Calculated properties

Al$_2$C$_3$N$_6$ (space group R$\bar{3}$c) by r2SCAN+rVV10 => E$_f$ -0.6 eV per atom
YSbSe$_3$ (space group P2$_1$/m) by r2SCAN+rVV10 => E$_f$ -1.2 eV per atom
Na2HgSiTe4 (space group I-42m) by r2SCAN+rVV10 => E$_f$ -0.5 eV per atom
Hf$_3$Se$_2$ (space group I4/mmm) by rev-vdW-DF2 => E$_f$ -1.0 eV per atom
LaMoO4 (space group C2/c) by HSE06 => E$_f$ -2.7 eV per atom
Pd$_6$NbCa (space group P4/mmm) by r²SCAN => E$_f$ -0.5 eV per atom
Tl$_2$Nd$_5$Te$_2$ (space group Cmce) by r2SCAN+rVV10 => E$_f$ -1.0 eV per atom
Na2ZnSe2 (space group Ibam) by r²SCAN => E$_f$ -1.1 eV per atom
thorium monophosphide (ThP) (space group Fm$\bar{3}$m) by r²SCAN => E$_f$ -1.7 eV per atom [lab value: formation enthalpy = -361.3 kJ/mol (298 K, relative to white phosphorus)]
Hf23VN12 (space group Pmm2), no spin by r²SCAN => E$_f$ -1.3 eV per atom
WCoSmNaO$_6$ (space group P2$_1$) by r2SCAN+U => E$_f$ -2.5 eV per atom
Hf$_2$ScSb (space group Cmcm) by r2SCAN+rVV10 => E$_f$ -0.6 eV per atom
Ti3Pd7 (space group P4/mmm) by r²SCAN => E$_f$ -0.6 eV per atom
Ru$_8$Al$_7$MnO$_{32}$ (space group P$\bar{1}$) by HSE06 => E$_f$ -1.7 eV per atom
WAl35As18P18 (space group Pm) by r2SCANh => E$_f$ -0.6 eV per atom
monoclinic wolframite scandium orthoniobate by r2SCAN+rVV10 => E$_f$ -3.4 eV per atom
In$_2$CuNaS$_4$ (space group I$\bar{4}$) by HSE06 => E$_f$ -0.8 eV per atom
Zr$_3$C$_2$N (space group Immm) by r²SCAN => E$_f$ -1.4 eV per atom
Ag$_{16}$Cu$_8$OsO$_{32}$P$_7$ (space group P1) by r²SCAN => E$_f$ -1.1 eV per atom
NbCu$_3$Se$_2$S$_2$ (space group Cmm2) by HSE06+D3 => E$_f$ -0.6 eV per atom
Ge$_2$Te$_3$ (space group P$\bar{3}$1m) by r²SCAN => E$_f$ 0.0 eV per atom
SnHgCuAgSe$_4$ (space group I$\bar{4}$) by r²SCAN => E$_f$ -0.3 eV per atom
SnS3 (space group P21/m) by optB86b-vdW => E$_f$ -0.2 eV per atom
SnCoSc (space group Pnma) by r²SCAN => E$_f$ -0.5 eV per atom